A Ga atom (bonded to 4 O; 2.26 Å from the defect) at interstitial H (charge -1; as a hydroxyl; nearest metals Ga at 2.3 Å, Zn at 2.4 Å, In at 2.6 Å, Zn at 2.9 Å and In at 3.0 Å) in low-density amorphous InGaZnO₄ (4.75 g/cm³) was studied in HSE06 on r²SCAN geometries (remark: such values missed their lab check; a learned potential made the glass; metals trap two of the electrons, and in HSE06 such forms are almost never as stable as charge +1), where its quadrupole interaction constant C_Q of the ⁷¹Ga nucleus equals -19.2 MHz.
A Ga atom (bonded to 4 O; 3.02 Å from the defect) at an O vacancy holding one H (charge +1; as H on metal; the missing O was bonded to 2 Ga and 2 Zn; nearest metals Ga at 1.9 Å, Zn at 2.1 Å, Zn at 2.5 Å, Ga at 3.0 Å and Zn at 3.1 Å) in a-InGaZnO (In:Ga:Zn = 1:3:6) was studied in HSE06 on r²SCAN geometries (remark: such values missed their lab check; a learned potential made the glass), where its quadrupole interaction constant C_Q of the ⁷¹Ga nucleus equals 22.7 MHz.
A Ga atom (bonded to 5 O at 1.83 to 2.11 Å) in a-Ga₂O₃ (defect-free, quenched sample 2) was studied in DFT (r2SCAN) (remark: such values missed their lab check; a learned potential made the glass), where its quadrupole interaction constant C_Q of the ⁷¹Ga nucleus equals 13.4 MHz and its quadrupolar asymmetry parameter ηQ equals 0.83.
Within HSE06 on r²SCAN geometries, a Ga atom (bonded to 5 O; 3.74 Å from the defect) at interstitial H (charge -1; as a hydroxyl; nearest metals Ga at 2.6 Å, Ga at 2.6 Å, Ga at 2.7 Å, Ga at 2.8 Å and Ga at 2.8 Å) in amorphous indium gallium oxide with an atomic In:Ga ratio of 1:5 (remark: such values missed their lab check; a learned potential made the glass; metals trap two of the electrons, and in HSE06 such forms are almost never as stable as charge +1; includes a lasting rearrangement of the glass) is found to have a quadrupole interaction constant C_Q of the ⁷¹Ga nucleus of -26.3 MHz.
Within LAK on r²SCAN geometries, a Ga atom (bonded to 4 O; to 5 O without the defect; 2.19 Å from the defect) at an O vacancy holding two H (charge +2; as one H on metal and a hydroxyl; the missing O was bonded to 2 In and 2 Ga; nearest metals Ga at 1.8 Å, Ga at 2.2 Å, In at 2.4 Å, In at 2.5 Å and Zn at 3.5 Å) in a-InGaZnO (In:Ga:Zn = 4:2:3) (remark: such values missed their lab check; a learned potential made the glass) is found to have a quadrupole interaction constant C_Q of the ⁷¹Ga nucleus of 25.7 MHz.
A Ga atom (bonded to 4 O; 3.28 Å from the defect) at an O vacancy (charge 0; the missing O was bonded to 1 In and 2 Ga; nearest metals In at 1.1 Å, Ga at 1.5 Å, Ga at 3.2 Å, Ga at 3.3 Å and Ga at 3.4 Å) in amorphous In-Ga-Zn oxide (In:Ga:Zn = 1:4:1) was studied in LAK on r²SCAN geometries (remark: such values missed their lab check; a learned potential made the glass; includes a lasting rearrangement of the glass), where its quadrupole interaction constant C_Q of the ⁷¹Ga nucleus equals -15.4 MHz.
Within DFT (r2SCAN), a Ga atom (bonded to 4 O; 2.54 Å from the defect) at interstitial H (charge +1; as a hydroxyl; nearest metals In at 2.5 Å, Ga at 2.5 Å, In at 2.6 Å, Ga at 3.0 Å and Ga at 3.0 Å) in a-InGaZnO (In:Ga:Zn = 1:2:1) (remark: such values missed their lab check; a learned potential made the glass; includes a lasting rearrangement of the glass) is found to have a quadrupole interaction constant C_Q of the ⁷¹Ga nucleus of -20.1 MHz and a quadrupolar asymmetry parameter ηQ of 0.67.
Within DFT (r2SCAN), a Ga atom (bonded to 4 O at 1.79 to 1.90 Å) in amorphous In-Ga-Zn oxide (In:Ga:Zn = 2:3:1) (defect-free, quenched sample 2) (remark: such values missed their lab check; a learned potential made the glass) is found to have a quadrupole interaction constant C_Q of the ⁷¹Ga nucleus of 22.1 MHz and a quadrupolar asymmetry parameter ηQ of 0.88.
Within HSE06 on r²SCAN geometries, a Ga atom (bonded to 4 O; 2.39 Å from the defect) at interstitial H (charge -1; as H on metal; nearest metals Ga at 1.6 Å, Ga at 2.4 Å, Zn at 2.5 Å, Zn at 3.0 Å and In at 3.5 Å) in amorphous In-Ga-Zn oxide (In:Ga:Zn = 2:2:1) (remark: such values missed their lab check; a learned potential made the glass; usually not the lowest form at this charge; includes a lasting rearrangement of the glass) is found to have a quadrupole interaction constant C_Q of the ⁷¹Ga nucleus of 27.9 MHz.
Within DFT (r2SCAN), a Ga atom (bonded to 5 O; 2.29 Å from the defect) at interstitial H (charge -1; as a hydroxyl; nearest metals Ga at 2.3 Å, Zn at 2.4 Å, Zn at 2.5 Å, Zn at 2.5 Å and In at 3.1 Å) in a-InGaZnO (In:Ga:Zn = 1:1:2) (remark: such values missed their lab check; a learned potential made the glass; it may ionize in a larger cell; metals trap two of the electrons, and in HSE06 such forms are almost never as stable as charge +1; the sign means little, as η is near 1) is found to have a quadrupole interaction constant C_Q of the ⁷¹Ga nucleus of -14.4 MHz and a quadrupolar asymmetry parameter ηQ of 0.98.
Within r²SCAN with semicore states, a Ga atom (bonded to 4 O at 1.84 to 1.88 Å) in amorphous indium gallium oxide with an atomic In:Ga ratio of 1:2 (defect-free, quenched sample 1) (remark: such values missed their lab check; a learned potential made the glass) is found to have a quadrupole interaction constant C_Q of the ⁷¹Ga nucleus of -18.0 MHz.
Within LAK on r²SCAN geometries, a Ga atom (bonded to 4 O; 3.34 Å from the defect) at interstitial H (charge +1; as a hydroxyl; nearest metals Ga at 2.4 Å, In at 2.6 Å, In at 2.7 Å, In at 2.8 Å and In at 3.1 Å) in amorphous In-Ga-Zn oxide (In:Ga:Zn = 2:1:3) (remark: such values missed their lab check; a learned potential made the glass) is found to have a quadrupole interaction constant C_Q of the ⁷¹Ga nucleus of -20.7 MHz.
A Ga atom (bonded to 4 O; 3.95 Å from the defect) at an O vacancy (charge +2; the missing O was bonded to 2 In and 1 Ga; nearest metals In at 2.2 Å, In at 2.4 Å, Ga at 2.8 Å, Ga at 3.1 Å and Ga at 3.4 Å) in amorphous indium gallium oxide with an atomic In:Ga ratio of 1:1 was studied in HSE06 on r²SCAN geometries (remark: such values missed their lab check; a learned potential made the glass; includes a lasting rearrangement of the glass), where its quadrupole interaction constant C_Q of the ⁷¹Ga nucleus equals 18.2 MHz.
Within DFT (r2SCAN), a Ga atom (bonded to 5 O; to 4 O without the defect; 3.84 Å from the defect) at interstitial H (charge -1; as H on metal; nearest metals In at 1.8 Å, In at 2.1 Å, In at 2.8 Å, In at 2.8 Å and In at 2.8 Å) in a-InGaZnO (In:Ga:Zn = 10:1:1) (remark: such values missed their lab check; a learned potential made the glass; usually not the lowest form at this charge) is found to have a quadrupole interaction constant C_Q of the ⁷¹Ga nucleus of -13.0 MHz and a quadrupolar asymmetry parameter ηQ of 0.81.
Within DFT (r2SCAN), a Ga atom (bonded to 4 O; 3.09 Å from the defect) at an O vacancy (charge +2; the missing O was bonded to 2 Ga and 1 Zn; nearest metals Ga at 2.0 Å, Zn at 2.4 Å, Ga at 2.9 Å, Ga at 3.0 Å and Ga at 3.1 Å) in amorphous gallium zinc oxide with an atomic Ga:Zn ratio of 5:1 (remark: such values missed their lab check; a learned potential made the glass; includes a lasting rearrangement of the glass) is found to have a quadrupole interaction constant C_Q of the ⁷¹Ga nucleus of 18.6 MHz and a quadrupolar asymmetry parameter ηQ of 0.39.
Within HSE06 on r²SCAN geometries, a Ga atom (bonded to 5 O; 3.18 Å from the defect) at an O vacancy (charge 0; the missing O was bonded to 2 Ga and 1 Zn; nearest metals Ga at 1.5 Å, Ga at 1.7 Å, Zn at 2.2 Å, Ga at 3.2 Å and Ga at 3.3 Å) in amorphous gallium zinc oxide with an atomic Ga:Zn ratio of 2:1 (remark: such values missed their lab check; a learned potential made the glass) is found to have a quadrupole interaction constant C_Q of the ⁷¹Ga nucleus of 14.3 MHz.
A Ga atom (bonded to 5 O; 3.26 Å from the defect) at interstitial H (charge +1; as a hydroxyl; nearest metals Ga at 2.3 Å, Ga at 2.5 Å, Zn at 2.7 Å, Ga at 3.3 Å and In at 3.3 Å) in a-InGaZnO (In:Ga:Zn = 2:1:2) was studied in DFT (r2SCAN) (remark: such values missed their lab check; a learned potential made the glass; includes a lasting rearrangement of the glass), where its quadrupole interaction constant C_Q of the ⁷¹Ga nucleus equals 25.4 MHz and its quadrupolar asymmetry parameter ηQ equals 0.74.
Within LAK on r²SCAN geometries, a Ga atom (bonded to 5 O; 3.41 Å from the defect) at interstitial H (charge -1; as H on metal; nearest metals In at 1.7 Å, In at 2.1 Å, Zn at 2.5 Å, In at 3.2 Å and In at 3.4 Å) in a-InGaZnO (In:Ga:Zn = 2:1:1) (remark: such values missed their lab check; a learned potential made the glass; usually not the lowest form at this charge; includes a lasting rearrangement of the glass) is found to have a quadrupole interaction constant C_Q of the ⁷¹Ga nucleus of -13.9 MHz.
A Ga atom (bonded to 4 O; 1.94 Å from the defect) at an O vacancy (charge +2; the missing O was bonded to 1 In, 1 Ga and 2 Zn; nearest metals Ga at 1.9 Å, In at 2.4 Å, Zn at 2.4 Å, Zn at 2.9 Å and Zn at 3.0 Å) in amorphous In-Ga-Zn oxide (In:Ga:Zn = 3:1:2) was studied in DFT (r2SCAN) (remark: such values missed their lab check; a learned potential made the glass; includes a lasting rearrangement of the glass), where its quadrupole interaction constant C_Q of the ⁷¹Ga nucleus equals 26.8 MHz and its quadrupolar asymmetry parameter ηQ equals 0.12.
Within HSE06 on r²SCAN geometries, a Ga atom (bonded to 4 O at 1.81 to 1.87 Å) (the lower in coupling of 2 such) in a-InGaZnO (In:Ga:Zn = 1:1:4) (defect-free, quenched sample 3) (remark: such values missed their lab check; a learned potential made the glass) is found to have a quadrupole interaction constant C_Q of the ⁷¹Ga nucleus of -11.4 MHz.
A Ga atom (bonded to 4 O at 1.83 to 1.89 Å) (the lower in coupling of 2 such) in amorphous In-Ga-Zn oxide (In:Ga:Zn = 3:1:1) (defect-free, quenched sample 1) was studied in DFT (r2SCAN) (remark: such values missed their lab check; a learned potential made the glass), where its quadrupole interaction constant C_Q of the ⁷¹Ga nucleus equals 15.8 MHz and its quadrupolar asymmetry parameter ηQ equals 0.62.
Within HSE06 on r²SCAN geometries, a Ga atom (neighbours O at 1.90, 1.91, 1.97 and 2.02 Å; H at 1.72 Å; nearest metal Ga at 3.11 Å; 1.72 Å from the defect) at an O vacancy holding one H (charge +1; as H on metal; the missing O was bonded to 1 In and 2 Ga; nearest metals Ga at 2.1 Å, Ga at 2.5 Å, In at 3.1 Å, Ga at 3.2 Å and Ga at 3.6 Å) in amorphous In-Ga oxide (In:Ga = 2:1) (remark: such values missed their lab check; a learned potential made the glass) is found to have a quadrupole interaction constant C_Q of the ⁷¹Ga nucleus of 13.8 MHz and a quadrupolar asymmetry parameter ηQ of 0.20.
Within DFT (r2SCAN), a Ga atom (bonded to 4 O; 3.64 Å from the defect) at an O vacancy holding one H (charge +1; as H on metal; the missing O was bonded to 3 Ga; nearest metals Ga at 1.7 Å, Ga at 2.0 Å, Ga at 2.2 Å, Ga at 3.5 Å and Ga at 3.5 Å) in amorphous In-Ga-Zn oxide (In:Ga:Zn = 1:3:2) (remark: such values missed their lab check; a learned potential made the glass) is found to have a quadrupole interaction constant C_Q of the ⁷¹Ga nucleus of 16.5 MHz and a quadrupolar asymmetry parameter ηQ of 0.50.
Within HSE06 on r²SCAN geometries, a Ga atom (bonded to 5 O; to 6 O without the defect; 2.83 Å from the defect) at interstitial H (charge -1; as H on metal; nearest metals Ga at 1.8 Å, In at 2.0 Å, Zn at 2.4 Å, In at 2.5 Å and Ga at 2.8 Å) in a-InGaZnO (In:Ga:Zn = 3:2:1) (remark: such values missed their lab check; a learned potential made the glass; usually not the lowest form at this charge; includes a lasting rearrangement of the glass) is found to have a quadrupole interaction constant C_Q of the ⁷¹Ga nucleus of 17.8 MHz.